Computed values

| Formula | Symmetry | Case | Functional | Defect formation enthalpy ΔH_f [eV] |
|---|---|---|---|---|
| Pb4Sn3S4Se3 | Cm | neutral Se vacancy (site 2 of 3), 42-atom cell, from the pure elements | r2SCAN meta-GGA | 2.1 |